[PET-OMat-S (machine-learned potential)] Al4CuPt in Cmme, (110)-oriented surface, t_film = 6.7 Å: surface formation energy = 1.1 J m⁻²
[MACE-MPA-0 (machine-learned potential)] WHf in Cmmm, (100)-oriented surface, t_film = 10.0 Å: surface formation energy = 2.1 J m⁻²
[LDA] Mg2CdHg2S5 in I-4m2, (100) surface, 8.2 Å film (remark: doubtful: the cells may differ in a second way, such as a distortion that only some of them made, so their differences needn't come from the stated change): surface formation energy = 0.5 J m⁻²
[PET-OMat-S (machine-learned potential)] AgAu2 in Immm, (010)-oriented surface, t_film = 8.2 Å: surface formation energy = 0.8 J m⁻²
[GGA-PBEsol] Al4Ni3 in C2/m, (001)-oriented surface, t_film = 9.1 Å: surface formation energy = 1.6 J m⁻²
[GGA-PBE] Al12W in Im-3, (001)-oriented surface, t_film = 7.5 Å (remark: doubtful: it includes the strain energy of another functional's geometry): surface formation energy = 1.2 J m⁻²
[GGA-PBEsol] NiCoFe in P3m1, (11-20)-oriented surface, t_film = 6.1 Å: surface formation energy = 2.7 J m⁻²
[GGA-PBE] Al2GaSb3 in P3m1, (11-20)-oriented surface, t_film = 8.7 Å (remark: doubtful: it includes the strain energy of another functional's geometry): surface formation energy = 0.5 J m⁻²
[MACE-MPA-0 (machine-learned potential)] AgNiMn2 in P4/mmm, (110)-oriented surface, t_film = 4.1 Å: surface formation energy = 1.4 J m⁻²
[LDA] silver indium diselenide in P3m1, (11-20)-oriented surface, t_film = 8.6 Å: surface formation energy = 0.3 J m⁻²
[LDA] C54 titanium disilicide in Fddd, (001)-oriented surface, t_film = 10.7 Å (remark: doubtful: it includes the strain energy of another functional's geometry): surface formation energy = 2.2 J m⁻²
[r²SCAN] rock-salt SrO in Fm-3m, (001) surface, 15.4 Å film (remark: doubtful: it includes the strain energy of another functional's geometry): surface formation energy = 0.6 J m⁻²
[LDA] SiO2 in Cc, (010) surface, 4.4 Å film (remark: doubtful: it includes the strain energy of another functional's geometry): surface formation energy = 0.7 J m⁻²; vs lab value: SiO2 (amorphous, fused silica): mean surface energy 0.3 J/m² (approximate, solid-vapour)
[GGA-PBE] WC-type NbN in P-6m2, (11-20) surface, 5.9 Å film (remark: doubtful: it includes the strain energy of another functional's geometry): surface formation energy = 2.9 J m⁻²
[PET-OMat-S+D3(BJ) (machine-learned potential)] BaAg2S2 in P-3m1, (11-20) surface, 8.8 Å film: surface formation energy = 0.6 J m⁻²
[r2SCAN+rVV10] anatase titania, (110)-oriented surface, t_film = 12.0 Å: surface formation energy = 1.6 J m⁻²; vs lab value: TiO2 (anatase, I41/amd): mean surface energy 0.7 J/m²